First-principles data

Compound; Space group; Method; Remark; max. atomic spin moment m_s [Bohr magnetons]
CrAsSiO; P4/nmm; r2SCAN; doubtful: the result may have an error that comes from the set-up or the analysis; 3.142
Li2CoSnO4; P2/m, no. 10; HISS; -; 2.705